1. Sc2BiTiO6 [R32, no. 155], under 6 GPa pressure: DFT (PBE) volume change -4.574 %
2. NbTiVO6 [Cm, no. 8]: DFT (PBE) E_f -2.65 eV per atom
3. ordered Rh3Ge0.5Si0.5 [P4/mmm, no. 123]: PET-OMat-S (machine-learned potential) elastic modulus C44 112.9 GPa
4. Ga2TlLa3In3 [P-6, no. 174]: r2SCAN meta-GGA density of electronic states g(E) within roughly 0.2 eV on either side of the Fermi level 0.537 states/eV per atom
5. NiCoTa2Si2 [R3m, no. 160], sheared by +1.12% between the [11-20] and [1-100] axes: DFT (PBE) density of electronic states g(E) within roughly 0.2 eV on either side of the Fermi level 0.506 states/eV per atom
6. Ni4PdPtCo2 [Pmmm, no. 47]: r2SCAN meta-GGA density of electronic states g(E) within roughly 0.2 eV on either side of the Fermi level 1.025 states/eV per atom, spin polarization P close to the Fermi level -74.94 %, maximum site-projected spin moment 2.067 Bohr magnetons
7. ordered Ga0.5Al0.5P [P3m1, no. 156], ε_[0001] = +0.5%, uniaxial: PBE+D3(BJ) CBM effective mass 0.29 mₑ
8. Hf2ZrMoO8 [Pmm2]: DFT (PBE) density 8.483 g/cm3, nearest-neighbor distance averaged over all atoms 2.099 Å, a-axis length 3.581 Å, b-axis lattice constant 3.582 Å, lattice parameter c 10.26 Å, mean Mo-site bond distance (CN = 4) 2.091 Å